- SrCaZr2O6 [Imm2, no. 44]: HSE03+SOC theoretical direct band gap 5.108 eV, isotropic shear modulus μ (Hill approximation) 85.91 GPa, E_VRH 219.4 GPa, Poisson's ratio (Hill) 0.277, longitudinal wave speed cL in a polycrystal 7.447 km/s, polycrystalline transverse sound velocity 4.137 km/s